First-principles data

[PBEsol on HSE06 bands + spin-orbit coupling] GaBP2 (space group #160), (10-10)-plane biaxial strain: +1% (remark: doubtful): hole mobility perpendicular to the strained plane at 300 K = 1183 cm² V⁻¹ s⁻¹
[PBEsol on HSE06 bands + spin-orbit coupling] yttrium scandium indium nitride YScIn2N4 (space group #119): hole mobility perpendicular to the strained plane at 300 K = 14.75 cm² V⁻¹ s⁻¹
[PBEsol on HSE06 bands + spin-orbit coupling] BSe (space group #166), (0001)-plane biaxial strain: +2% (remark: doubtful): hole mobility perpendicular to the strained plane at 300 K = 626.0 cm² V⁻¹ s⁻¹
[PBEsol on HSE06 bands + spin-orbit coupling] GeSi3C3Sn (space group #8), (010)-plane biaxial strain: -0.5% (remark: doubtful): hole mobility perpendicular to the strained plane at 300 K = 55.34 cm² V⁻¹ s⁻¹